Simulation summary

Crystal, Case, Method, Remark, Result
aqueous reaction in which F⁻ breaks the Ge-Ge bond of the Ge model cluster GeH2(GeH3)-GeH3, "6 further explicit waters, etchant at 1 mol/L, an alternative to the lowest path found, direct path with no adduct", r2SCAN-D4/SMD//B3LYP-D4, "this method missed its lab check; rough, as a constrained structure stands in for a saddle; ωB97M-V's barriers for Ge and SiGe are far above those from measured etch rates", Gibbs energy barrier at 25 °C (largest rise from the reactants or any minimum reached first) 144.9 kJ/mol
aqueous-phase Si–H scission of SiF3-H by the NH2O⁻ ion, "3 further explicit waters, etchant at 1 mol/L, associative path", LC-ωPBE-D3(BJ)/SMD//B3LYP-D4, this method missed its lab check, "Gibbs energy barrier at 25 °C (largest rise from the reactants or any minimum reached first, even off the path) 46.7 kJ/mol; log10 of the Eyring rate per bond in s⁻¹ (25 °C, 1 mol/L of etchant) 4.6"
hydrolytic cleavage of the aluminum–nitrogen bond of the AlN model compound Al(OH)2(H2O)-NHAl(OH)2(H2O) by H2O in an aqueous medium, "3 further explicit waters, in pure water, hydrolysis", LC-ωPBE-D3(BJ)/SMD//B3LYP-D4, "this method missed its lab check; the metal has fewer neighbors than in many solids, so may react far more easily than its film; the metal may hold too few waters; ωB97M-V's barriers on metals are below measured ones; forms with a further bridge, which can be much lower, were left out", "Gibbs energy barrier at 25 °C (largest rise from the reactants or any minimum reached first) 59.1 kJ/mol; log10 of the Eyring rate per bond in s⁻¹ (25 °C, in pure water) 2.4"
aqueous cleavage of the Si-C bond of Si(OH)2F-CH2SiH3 (a cluster model of SiC or SiCO) by HF with H3O⁺, "3 further explicit waters, etchant at 1 mol/L, its parts already together, associative path", ωB97M-V/C-PCM//B3LYP-D4, this method missed its lab check, "Gibbs energy barrier at 25 °C (largest rise from the reactants or any minimum reached first) 152.8 kJ/mol; log10 of the Eyring rate per bond in s⁻¹ (25 °C, 1 mol/L of preassociated etchant) -14.0"
aqueous cleavage of the Si-As bond of SiH2(OH)-AsH2 (a cluster model of arsenic-doped silicon) by water (helped by H3PO4), "3 further explicit waters, etchant at 1 mol/L, direct path with no adduct", PBE0-D3(BJ)/SMD//B3LYP-D4, this method missed its lab check, "Gibbs energy barrier at 25 °C (largest rise from the reactants or any minimum reached first) 69.0 kJ/mol; log10 of the Eyring rate per bond in s⁻¹ (25 °C, 1 mol/L of etchant) 0.7"
the aqueous cleavage of the Al-O bond of AlF2(H2O)-OAl(OH)2(H2O) (a cluster model of Al2O3) by HF2⁻, "3 further explicit waters, etchant at 1 mol/L, a path on which the metal first binds the new group", ωB97M-V/C-PCM//B3LYP-D4, "this method missed its lab check; the metal has fewer neighbors than in many solids, so may react far more easily than its film; the metal may hold too few waters; ωB97M-V's barriers on metals are below measured ones; forms with a further bridge, which can be much lower, were left out", "Gibbs energy barrier at 25 °C (largest rise from the reactants or any minimum reached first) 35.1 kJ/mol; log10 of the Eyring rate per bond in s⁻¹ (25 °C, 1 mol/L of etchant) 6.7"
"aqueous H3PO4 cleaving the Si-O bond of Si((CH2)3NH2)(OH)2-OSiH3 (low-k film or silane monolayer, cluster model)", "3 further explicit waters, etchant at 1 mol/L, associative path", r2SCAN-D4/SMD//B3LYP-D4, this method missed its lab check, "Gibbs energy barrier at 25 °C (largest rise from the reactants or any minimum reached first) 54.1 kJ/mol; log10 of the Eyring rate per bond in s⁻¹ (25 °C, 1 mol/L of etchant) 3.3"
aqueous cleavage of the Si-B bond of SiH2(OH)-BH3⁻ (a cluster model of boron-doped silicon) by OH⁻ with N(CH3)4⁺, "3 further explicit waters, etchant at 1 mol/L, its parts already together, direct path with no adduct", PBE0-D3(BJ)/SMD//B3LYP-D4, this method missed its lab check, "Gibbs energy barrier at 25 °C (largest rise from the reactants or any minimum reached first) 134.0 kJ/mol; log10 of the Eyring rate per bond in s⁻¹ (25 °C, 1 mol/L of preassociated etchant) -10.7"